DFT results

compound, space group, system, functional, remark, a_iso(²³Na) [MHz], anisotropic HFCC b for Na-23 (A_parallel = a + 2b) [MHz]
C, Fd-3m, "Na on C's site, charge 0, spin 3/2, about Td symmetry, nucleus: Na with 12 C at 1.90 to 2.57 Å, part of the defect, 1.9 Å from the atom with the most spin", HSE06, the isotropic part lacks core polarization, -40.6, 0.00